Si₀.₅P₀.₃K₀.₂O₁.₈₅ glass by r2SCAN+rVV10 (remark: a learned potential made the glass) → harmonic lattice specific heat CV at 100 K 0.306 kJ/(kg K), harmonic lattice specific heat CV at 150 K 0.443 kJ/(kg K), harmonic lattice specific heat CV at 200 K 0.556 kJ/(kg K), harmonic lattice specific heat CV at 250 K 0.650 kJ/(kg K), harmonic lattice specific heat CV at 300 K 0.728 kJ/(kg K), harmonic lattice specific heat CV at 400 K 0.848 kJ/(kg K)
O-Al-Mg glass (28.6 at.% Al and 14.3 at.% Mg, balance O), point defect Rh_Mg, mean over sites, Fermi level at the valence band's top, against fcc Rh and hcp Mg by r2SCAN (remark: the same calculation in HSE06 failed its lab check; a learned potential made the glass) → formation energy in charge state +2 4.14 eV, formation energy in charge state +1 4.25 eV, formation energy in charge state 0 6.00 eV, formation energy in charge state -1 8.93 eV
Al₀.₃₅Ti₀.₀₇Te₀.₅₈O₁.₈₂ glass by r2SCAN+rVV10 (remark: a learned potential made the glass) → harmonic lattice specific heat CV at 500 K 0.532 kJ/(kg K), harmonic lattice specific heat CV at 600 K 0.552 kJ/(kg K)
In₀.₇₂Sn₀.₂₂Zn₀.₀₆Ox glass by r2SCAN+rVV10 (remark: a learned potential made the glass; this method failed its lab check; its conductivities tend to be low) → AF thermal conductivity at 600 K 0.879 W/(m·K)
O-Si glass (33.3 at.% Si, balance O), point defect Fe_Si by HSE06 (remark: this method failed its lab check; a learned potential made the glass; HSE06 spreads holes too much in silica) → site-to-site standard deviation of the ε(+1/0) transition level relative to the valence band maximum 0.17 eV, site-to-site standard deviation of the ε(0/-1) transition level relative to the valence band maximum 0.19 eV, site-to-site standard deviation of the ε(-1/-2) transition level relative to the valence band maximum 0.21 eV
amorphous Co50Fe21Al17Nb12 by r2SCAN (remark: a learned potential made the glass; some cells are partly ordered; this method failed its lab check) → phonon thermal conductivity at 300 K 0.81 W/(m·K)
amorphous Sb27S73 by r2SCAN+rVV10 (remark: a learned potential made the glass; this method failed its lab check; its conductivities tend to be low) → thermal conductivity at 300 K from Allen-Feldman theory 0.172 W/(m·K), thermal diffusivity D at T = 300 K 0.124 mm²/s
Zr₀.₃₁Cu₀.₂₇Mo₀.₂₆N₀.₁₆ glass by r2SCAN (remark: a learned potential made the glass) → ρ (Kubo-Greenwood, 300 K) 185 uOhm cm
silicon-hydrogen glass (53 at.% Si and 47 at.% H, mass density 1.778 g cm⁻³) by r2SCAN+rVV10 (remark: a learned potential made the glass) → E 48.873 GPa, CN_avg 3.994, bond length averaged over all bonds 2.339 Å, formation energy per atom (E_form) 0.160 eV per atom, calculated pressure 1.468 GPa
amorphous Si85Y15 oxynitride with 26% N by r2SCAN (remark: a learned potential made the glass) → formation energy per atom (ΔEf) -2.464 eV per atom
Hf₀.₅₉Al₀.₃₄Ti₀.₀₇O₁.₈₃ glass by r2SCAN with HSE06's shift (remark: a learned potential made the glass) → calculated optical gap E_opt from Tauc extrapolation 4.236 eV, RI at 633 nm 2.000
amorphous Si44B37P19 oxide by r2SCAN+rVV10 (remark: a learned potential made the glass) → dielectric constant (electronic part) 2.15, total static dielectric constant 3.80